Simulation summary

With r2SCAN ΔSCF on r2SCAN+rVV10 geometries, we obtain for a Ga atom (bonded to 3 C, and to O of the surface) of intact adsorbed Ga(iPr)3 on α-cristobalite SiO<sub>2</sub>(101) surface with 4.9 single silanol groups per nm² (coverage 0.61 per nm²) (remark: its lab check passed, but had no case like this; its calibration, in a metal, may not carry over) a Ga 2p3/2 BE (vs. E<sub>vac</sub> of the adsorbate-free surface, one-point calibration to experiment) of 1121.39 eV.

With HISS, we obtain for N on O's site next to Ta on Hf's site in monoclinic HfO2 in P21/c (on the O site with 4 Hf neighbours at a mean 2.20 Å, net spin 0 μB at charge 0 and 1 μB at charge -1) (remark: from an extrapolated curve; such barriers missed their lab check, and real ones can be far lower) an electron capture barrier E<sub>b</sub> (classical, CCD, initial charge state q = 0) of 0.00 eV.